Formula, Space group, System, Functional, Remark, Result
Co7B3, P63mc, -, r2SCAN+SOC, -, magnetocrystalline anisotropy constant 0.18 MJ/m³; magnetic anisotropy energy (MAE) 0.015 meV per magnetic atom; μ₀H_K 0.37 T; magnetic hardness parameter 0.39; upper bound on (BH)_max 255 kJ/m³
SrCaIrAl, R3m, 193Ir Mössbauer spectrum, r2SCAN+rVV10, -, Ir quadrupole splitting 1.00 mm/s; EFG tensor eigenvalue V_zz for Ir 6.50 ×10²¹ V/m²; η of the EFG at Ir 0.00
Zr2Fe3Al, P63/mmc, -, r2SCAN+SOC, -, magnetocrystalline anisotropy constant 0.38 MJ/m³; magnetic anisotropy energy (MAE) 0.073 meV per magnetic atom
CsBiF6, R-3, "Zr on Bi's site, in the growth that favours it most", r2SCAN with HSE06 band edges, -, formation energy ΔE_f with the Fermi level at the center of the bandgap 2.18 eV
SrMgSi, Pnma, interstitial Sr, HSE, further charges may be stable, ε(2+/+) − E_v 0.32 eV; E_c − ε(2+/+) 0.03 eV; ε(+/0) − E_v 0.35 eV; donor ionization energy (+/0) 0.00 eV
Ba5Si2Sb, I4/mcm, -, r²SCAN, -, Ba 5d partial density of states at the Fermi level per eV per Ba atom 0.019; Si 3p partial density of states at the Fermi level per eV per Si atom 0.027; Sb 5s partial density of states at the Fermi level per eV per Sb atom 0.00; Sb 5p partial density of states at the Fermi level per eV per Sb atom 0.005
Cs2NiFe(CN)6, Fm-3m, absolute temperature 300 K, r²SCAN, -, 50% thermal conductivity accumulation frequency 109 1/cm; 90% thermal conductivity accumulation frequency 232 1/cm
CsZn2(BO3)Cl2, R32, absolute temperature 300 K, r²SCAN, -, 50% thermal conductivity accumulation frequency 47 1/cm